First-principles data

According to GGA-PBE, cubic Laves phase Ir2Sr (-3.6% uniaxial strain along [111]) (remark: doubtful: the average over energy may be far from the value at the Fermi level itself, and can even change the other way) has a density of states within about 0.2 eV of the Fermi energy of 1.046 states/eV per atom.
According to DFT-LDA, a two-dimensional crystal of InNbS3 (remark: doubtful) has a density of states within about 0.2 eV of the Fermi energy of 0.366 states/eV per atom.
At the r²SCAN level, Ni3Sb2Sn2 [C2/m, no. 12] (on the lattice of Ni3Sn2Bi2) shows a density of states within about 0.2 eV of the Fermi energy of 0.440 states/eV per atom.
According to r2SCAN+D3(BJ), Ga2SeTe2 [R-3m] has a density of states within about 0.2 eV of the Fermi energy of 0.313 states/eV per atom.
Experimentally, WN (phase not stated) has a Young's modulus of 390 GPa (single crystal). According to GGA-PBE, WN [P63mc] has a density of states within about 0.2 eV of the Fermi energy of 0.700 states/eV per atom, an average vF of 3.897 10⁵ m/s, a VRH shear modulus G of 71.12 GPa, an aggregate Young's modulus Y (VRH) of 197.8 GPa, a stiffness matrix element C11 of 352.9 GPa and a stiffness matrix element C12 of 241.9 GPa.
According to GGA-PBE, FeGa2Te4 [P-42m] (remark: not the ground state) has a density of states within about 0.2 eV of the Fermi energy of 0.386 states/eV per atom, an electron spin polarization in an energy window around EF of -49.93 % and a maximum atom-resolved spin moment of 3.031 Bohr magnetons.
According to GGA-PBEsol, Ge2PbSn [Pmn21, no. 31] (-3% biaxial strain in the (001) plane) has a density of states within about 0.2 eV of the Fermi energy of 0.117 states/eV per atom, an energy relative to the unstrained structure of 11.93 meV/atom and a mean in-plane stress (negative in compression) of -2.225 GPa.
At the DFT-LDA level, NbMo3C2N2 [P3m1] (+3.6% biaxial strain in the (0001) plane) shows a density of states within about 0.2 eV of the Fermi energy of 0.304 states/eV per atom.
According to rSCAN, Co3Pd [R-3m, no. 166] has a density of states within about 0.2 eV of the Fermi energy of 0.927 states/eV per atom, an average vF of 3.313 10⁵ m/s, an electron spin polarization in an energy window around EF of -70.44 % and a maximum atom-resolved spin moment of 2.003 Bohr magnetons.
According to RPBE, ordered Zr0.5Ti0.5Ge [Amm2, no. 38] (+1% biaxial strain in the (001) plane) has a density of states within about 0.2 eV of the Fermi energy of 0.431 states/eV per atom.
At the PBEsol+SOC level, L10 PtZn [P4/mmm] (+1% biaxial strain in the (001) plane) shows a density of states within about 0.2 eV of the Fermi energy of 0.218 states/eV per atom and an average vF of 10.47 10⁵ m/s.
At the r²SCAN level, MnFe2Ni3 [Pmmm] (remark: doubtful: it relaxed to a cell whose proportions differ from the given one's by over 8%) shows a density of states within about 0.2 eV of the Fermi energy of 0.717 states/eV per atom, an electron spin polarization in an energy window around EF of -62.95 % and a maximum atom-resolved spin moment of 3.559 Bohr magnetons.
At the PW91 level, Si2Sn [P6/mmm, no. 191] (at 3 GPa) shows a density of states within about 0.2 eV of the Fermi energy of 0.511 states/eV per atom and an average vF of 12.18 10⁵ m/s.
According to GGA-PBEsol, BaBi2CaGa2 [P2/m, no. 10] (+2.4% uniaxial strain along [100]) has a density of states within about 0.2 eV of the Fermi energy of 0.370 states/eV per atom, an energy relative to the unstrained structure of 1.922 meV/atom and a σ_uniaxial (tensile > 0) of 0.855 GPa.
At the RPBE level, rock-salt VN [Fm-3m] shows a density of states within about 0.2 eV of the Fermi energy of 0.884 states/eV per atom and an average vF of 4.129 10⁵ m/s.
At the GGA-PBE level, Hf2YZr [P-6m2, no. 187] (at 1 GPa) shows a density of states within about 0.2 eV of the Fermi energy of 0.900 states/eV per atom and an average vF of 2.706 10⁵ m/s.
At the revPBE level, LiVO2 [R-3m] (-2% uniaxial strain along [0001]) shows a density of states within about 0.2 eV of the Fermi energy of 0.524 states/eV per atom and an average vF of 2.832 10⁵ m/s.
At the r²SCAN level, HfO6PbTi2 [R32, no. 155] shows a density of states within about 0.2 eV of the Fermi energy of 0.315 states/eV per atom, an electron spin polarization in an energy window around EF of 91.51 % and a maximum atom-resolved spin moment of 0.816 Bohr magnetons.
At the GGA-PBEsol level, Cr3Si-type triniobium aluminide shows a density of states within about 0.2 eV of the Fermi energy of 1.466 states/eV per atom.
At the GGA-PBE level, Fe2LuO4 [R-3m, no. 166] (spins ferromagnetic) shows a density of states within about 0.2 eV of the Fermi energy of 0.465 states/eV per atom, an electron spin polarization in an energy window around EF of -99.61 % and a maximum atom-resolved spin moment of 3.877 Bohr magnetons.
At the GGA-PBE level, beta-MnO2 [P42/mnm] (at 5 GPa) (remark: doubtful) shows a density of states within about 0.2 eV of the Fermi energy of 0.094 states/eV per atom and an electron spin polarization in an energy window around EF of 63.32 %.
At the r²SCAN level, titanium nitride [P-6m2, no. 187] (on the lattice of WN) shows a density of states within about 0.2 eV of the Fermi energy of 0.213 states/eV per atom, an average vF of 3.714 10⁵ m/s, an electron spin polarization in an energy window around EF of -9.78 % and a maximum atom-resolved spin moment of 0.788 Bohr magnetons.
At the GGA-PBE level, NiPtSi2 [Pmn21, no. 31] (+1.6% biaxial strain in the (100) plane) shows a density of states within about 0.2 eV of the Fermi energy of 0.321 states/eV per atom, an energy relative to the unstrained structure of 4.103 meV/atom and a mean in-plane stress (negative in compression) of 2.690 GPa.
At the GGA-PBE level, CsCl-type AgLi shows a density of states within about 0.2 eV of the Fermi energy of 0.299 states/eV per atom, a VRH shear modulus G of 13.88 GPa, an aggregate Young's modulus Y (VRH) of 37.62 GPa, a stiffness matrix element C11 of 48.47 GPa, a stiffness matrix element C12 of 40.90 GPa and a stiffness matrix element C44 of 30.45 GPa.